Simulation summary

Compound	Symmetry	System	Theory	Remark	Surface energy [J m⁻²]
orthorhombic SrSnO3(001)	Pnma, orthorhombic	5.7 Å film	r2SCAN meta-GGA	-	1.2
Rb2 Se2 Te1(110)	Cmc21, orthorhombic	19.0 Å film	MS0	doubtful: it includes the strain energy of another functional's geometry	0.2
Ge1 Te2(110)	I-42d, tetragonal	6.2 Å film	DFT (PBEsol)	-	0.2
Al3 Co2 Ru1(110)	P4/mmm, tetragonal	4.1 Å film	HSE12	doubtful: it includes the strain energy of another functional's geometry	1.7
Cd1 Cl6 Sb1 Tl1(11-20)	P312, trigonal	3.4 Å film	r2SCAN meta-GGA	-	0.2
Y4TaN5	I4	(110) surface, 21.1 Å film	PET-OMat-S (machine-learned potential)	-	1.4
L12-ordered AgCu3(111)	-	4.3 Å film	HSE06 hybrid DFT	doubtful: it includes the strain energy of another functional's geometry	1.1
Ga2 S1 Si1(110)	I-42d, tetragonal	11.7 Å film	r²SCAN+D3(BJ)-ATM	-	0.9
Ag5 Mg4 Zn1(110)	P4/mmm, tetragonal	9.2 Å film	r²SCAN+SOC	doubtful: it includes the strain energy of another functional's geometry	0.9
Si1 Ta1 Zr1(001)	I4/mmm, tetragonal	14.6 Å film	r2SCAN meta-GGA	-	1.9
PbBrI	Pnma	(001) surface, 10.6 Å film	HSEsol	doubtful: it includes the strain energy of another functional's geometry	0.2
La2 Rh2 Zn1(001)	C2/c, monoclinic	7.7 Å film	r²SCAN+D3(BJ)	-	1.6
CdHg4ZnS6	Cm	(010) surface, 18.4 Å film	DFT (PBEsol)	-	0.3
Bi1 Ga1 Sn2(110)	I-42d, tetragonal	4.5 Å film	r2SCAN meta-GGA	doubtful: it includes the strain energy of another functional's geometry	0.5
Ga4 Tb1 Ti2(101)	I4/mmm, tetragonal	8.4 Å film	DFT (PBEsol)	-	1.5
Pt8Ni	I4/mmm	(100) surface, 12.3 Å film	SevenNet-0 (machine-learned potential)	-	1.8
Hf4TaN4	I4/m	(001) surface, 6.8 Å film	SCAN+rVV10	doubtful: it includes the strain energy of another functional's geometry	2.1
CuSe2	P63/mmc	(11-20) surface, 9.5 Å film	DFT-LDA	doubtful: it includes the strain energy of another functional's geometry	0.5
CoNiCu3	R3m	(11-20) surface, 7.4 Å film	SOGGA	doubtful: it includes the strain energy of another functional's geometry	2.4
Ca1 In1 Pt2(10-10)	P63/mmc, hexagonal	3.9 Å film	HSE06 hybrid DFT	doubtful: it includes the strain energy of another functional's geometry	1.3
Li2 Se4 Sn1 Sr1(100)	I-42m, tetragonal	10.5 Å film	HSE06 hybrid DFT	-	0.3
Rh2 Sn1(110)	Pnma, orthorhombic	6.7 Å film	HSE12	doubtful: it includes the strain energy of another functional's geometry	1.8
vacancy-ordered double perovskite Cs2TeCl6	Fm-3m	(111) surface, 12.0 Å film	r2SCAN meta-GGA	-	0.1
C5 Nb1 Ta4(001)	I4/m, tetragonal	6.7 Å film	r2SCAN meta-GGA	-	1.6
Zr3Ir2PdAl3	P-62m	(10-10) surface, 18.5 Å film	optB88-vdW	doubtful: it includes the strain energy of another functional's geometry	2.3
Sc3 Se1(110)	I-4, tetragonal	7.8 Å film	HISS	doubtful: it includes the strain energy of another functional's geometry	1.0
Ti2Fe	I4/mmm	(110) surface, 10.4 Å film	MACE-MPA-0 (machine-learned potential)	-	1.9
Cu2 Nb1 Zr3(101)	P4/mmm, tetragonal	9.3 Å film	DFT (PBEsol)	-	2.1
GdO2	C2/m	(010) surface, 3.9 Å film	DFT (PBEsol)	-	1.1
Pt2 Rh2 Ti3(001)	C2/m, monoclinic	6.3 Å film	PET-OMat-S (machine-learned potential)	-	1.9
In5 Ni2 Zr1(100)	I4/mmm, tetragonal	8.6 Å film	HSE06 hybrid DFT	doubtful: it includes the strain energy of another functional's geometry	1.2
Ir4 Ni1 Ru4(110)	I4/mmm, tetragonal	11.3 Å film	r²SCAN+rVV10	-	3.9